Simulation summary

β-Si3N4 in P63/m, Pb on Si's site, charge -1, spin 1/2, about Cs symmetry, nucleus: Pb with 4 N at 2.12 to 2.15 Å, part of the defect and with the most spin / DD-PBE0 on HSE06 geometries (remark: this charge is never the stable one; the isotropic part lacks core polarization) / isotropic ²⁰⁷Pb hyperfine coupling a 33812 MHz / axial ²⁰⁷Pb hyperfine coupling b (A∥ = a + 2b) -32.4 MHz
amorphous indium-zinc oxide (2:1 In:Zn), Zn atom (bonded to 4 O at 1.94 to 2.16 Å), sample 7, generated by quenching, no defect introduced / r²SCAN with semicore states (remark: such values missed their lab check; a learned potential made the glass) / quadrupole coupling C_Q of ⁶⁷Zn 25.6 MHz
rocksalt MgO, mercury on the magnesium site, charge +2, spin 1, about Oh symmetry / r²SCAN on HSE06 geometries / net spin on all the Hg atoms 0.39 electrons / net spin on all the Mg atoms 0.00 electrons / net spin on all the O atoms 1.61 electrons
bilayer of H-MoSTe (S-Mo-Te from the bottom) on H-MoSTe (Te-Mo-S from the bottom) sliding from AbA BcB to AbA CaC stacking, stacking notation starts at the bottom, capitals mark anions / rev-vdW-DF2 (remark: not checked against measurements; sensitive to the choice of valence shells) / energy of a shear domain wall (Frenkel-Kontorova model) 0.953 eV/nm / energy of a tensile domain wall (Frenkel-Kontorova model) 1.518 eV/nm / width of a tensile domain wall (Frenkel-Kontorova model) 5.67 nm
4H-SiC, complex of fluorine on the carbon site and vanadium on the silicon site, 4H polytype, charge +1, spin 3/2, on the hexagonal site of C and the quasi-cubic site of Si, about C1 symmetry, nucleus: C with 3 Si at 1.85 to 1.86 Å and 1 V at 2.03 Å, 2.03 Å from the atom with the most spin / HSE (remark: this charge is never the stable one; a state with opposed spins is lower; the ground state is unsure) / principal ¹³C hyperfine value (smallest in size) -10.5 MHz / principal ¹³C hyperfine value (middle in size) -11.0 MHz / principal ¹³C hyperfine value (largest in size) -11.5 MHz / core-polarization part of the isotropic ¹³C hyperfine coupling 1.52 MHz
antiferrodistortive SrTiO<sub>3</sub>, technetium on the titanium site, total magnetic moment 0 μB for q = +3 and 1 μB for q = +2 / HISS (remark: depends on the cell's size; may include a distortion of the host itself; such values missed their lab check) / relaxation energy (charge +3, from the geometry of charge +2) 0.99 eV / Huang Rhys factor (charge +3, from the geometry of charge +2) 20 / effective phonon energy (charge +3, along the +3/+2 configuration coordinate) 40 meV / relaxation energy (charge +2, from the geometry of charge +3) 1.00 eV / Huang Rhys factor (charge +2, from the geometry of charge +3) 21 / effective phonon energy (charge +2, along the +3/+2 configuration coordinate) 40 meV
W in Im-3m, Be migration by the vacancy mechanism, on W's site, paired with a vacancy of W / optB86b-vdW on r²SCAN geometries (remark: the same calculation in r2SCAN missed its lab check on differences between solutes) / activation energy of diffusion with equilibrium vacancies 4.97 eV / activation energy of diffusion at a fixed vacancy concentration 1.70 eV
gas-phase dissociative ionization e⁻ + La(SiMe3)Cl2 → La(SiMe3)Cl⁺ (rearranged) + Cl + 2 e⁻ / ωB97M-V//ωB97X-D3(BJ) (remark: not checked against measurements) / thermochemical threshold energy at 0 K 10.65 eV
gaseous WCl5(OiPr), name: pentachloro(isopropoxo)tungsten / G0W0@ωB97X-D3(BJ)//ωB97X-D3(BJ) (remark: not checked against measurements) / binding energy of occupied level 19 (counted from the highest, with levels of like energy grouped) 24.6 eV / binding energy of occupied level 20 (counted from the highest, with levels of like energy grouped) 25.0 eV / binding energy of occupied level 21 (counted from the highest, with levels of like energy grouped) 25.0 eV / binding energy of occupied level 22 (counted from the highest, with levels of like energy grouped) 25.4 eV / binding energy of occupied level 23 (counted from the highest, with levels of like energy grouped) 32.1 eV
H-terminated Si(110) (one H per surface Si atom), etch step (*Si)(*SiH)2Si(NH2) + H2O(g) → (*Si)(*SiH)Si(NH2)(OH) + *SiH2 (H2O breaking the Si-Si chain bond), lateral cell size: 1.25 nm² / r²SCAN+rVV10 / change in the cell's outward dipole (at the transition state, from the surface before the step) 0.06 e Å / Hirshfeld charge of the reacting O atom (at the transition state) -0.24 e / Hirshfeld charge of the reacting H atom (at the transition state) 0.01 e / change in the cell's outward dipole (with the products adsorbed, from the surface before the step) 0.17 e Å
aminated monoclinic HfO2(001), with 3.8 bridging NH2 and 3.8 bridging OH per nm², then modified (NH2 replaced by Cl: 3.8 per nm²), recoil ejection of HfCl from the surface, outward-normal kick to the whole HfCl group incl. shared ligands, 5 Hf-O and 1 Cl-Hf bonds to the surface, Hf 2.26 Å below the highest atom, 1.06 nm² cell, 0 K / r²SCAN / mean length of its Hf-O bonds to the surface (before the kick) 2.10 Å / length of its Cl-Hf bond to the surface (before the kick) 3.06 Å / Hf-Cl bond length within the group (before the kick) 2.45 Å / total Bader charge of the group (before the kick) 1.90 e / Bader charge of the kicked Hf (before the kick) 2.58 e / mean Bader charge of the Hf bonded to it (before the kick) 2.61 e
transition state of the gas-phase ligand exchange Hf(N(CH3)2)3Cp + Si2H6 → HfH(N(CH3)2)2Cp + CH3N(CH3)SiH2SiH3, singlet reaction channel / ωB97X-D3(BJ) / magnitude of the imaginary frequency 103 cm-1 / Hf-Si distance (additional bond between the two reactants) 3.32 Å / Hf-Si Mayer bond order (additional bond between the two reactants) 0.13 / total Hirshfeld charge on the first reactant's atoms 0.11 e
Ge1 Lu1 Pd1 in Imm2, r²SCAN geometry, a < c < b setting / LAK / ballistic conductance per area (across the (111) plane) 0.369 ×10¹⁵ S/m²
2H-MoTe2 in P63/mmc, interstitial W / HSE (remark: a lower state may be missing; spin-orbit coupling matters here, and is left out; less sure for a partly filled d or f shell; this method missed its lab check) / transition level above valence band (+1/0) 0.16 eV / transition level below conduction band (+1/0) 1.05 eV
P atom replacing Si at the coincident-lattice interface between orthorhombic Pnma NiSi(010) and TaN(0001) of WC structure type with Ta termination, 1 solute per 1.42 nm², 5:19 surface unit cell match, twist angle 7.4°, TaN strain 3.5% and -3% / RPBE (remark: the same calculation in r2SCAN missed its lab check; an idealized interface, with no sites tried inside the TaN; the conductor would break within itself first) / Rice-Wang change in the work of separation per solute atom (negative if embrittling) (solute on the NiSi fracture surface) -0.66 eV
the reaction ScCp2Cl* → ScCp2* + Cl* on Al/Sc-terminated Al3Sc(111) precovered with 3.4 CH3CH(CH2)CH3 per nm², 2.03 nm² cell / RPBE//rev-vdW-DF2 (remark: the barrier may be too high, as the path starts above the reactants' lowest state; the reactant is unbound in this method, so this means little) / activation barrier from the adsorbed reactant 2.08 eV